Computed values

When nitrogen substituting for oxygen in amorphous indium gallium zinc oxide (In:Ga:Zn = 2:1:3) (4-fold O site, pre-defect In–O distances 2.19/2.22/2.23/2.25 Å) is calculated with DD-PBE0 (remark: a learned potential made the glass; not checked against measurements, and a related check on crystals missed; a single hole may be bound too weakly; one site in one model; includes a lasting rearrangement of the glass), the effective correlation energy U is 0.02 eV. When a-SiO2/a-InGaZnO4 interface with a nearby oxygen vacancy (distance to interface 1 = 1.6 Å, in a-SiO2, nearest neighbors 2 × Si, 1 × Zn) is calculated with HISS (remark: one site in one model; a nearby site is lower; a lower state of another sort isn't counted; the same calculation in HSE06 missed its lab check), the effective correlation energy U for defect charge q = +1 is -3.93 eV. We ran DFT-r2SCAN on self-trapped holes (a peroxide at charge +2) in amorphous In-Ga-Zn oxide (In:Ga:Zn = 2:1:2) (on atoms within a few Å of an O site at the top of the valence band, originally bonded to Zn at 1.91 Å, Zn at 1.95 Å, In at 2.04 Å, Zn at 2.22 Å) (remark: a learned potential made the glass; not checked against measurements, and a related check on crystals missed; a single hole may be bound too weakly; one site in one model; the holes would rather be in the valence band) and found that its effective correlation energy U is 0.28 eV. We ran TASK on a Si dangling bond back-bonded to three C atoms near the SiO2/4H-SiC(11-20) interface (distance 0.8 Å from interface 2 into 4H-SiC) (remark: one site in one model; the same calculation in HSE06 failed its lab check) and found that its effective correlation energy U for defect charge q = 0 is 1.42 eV.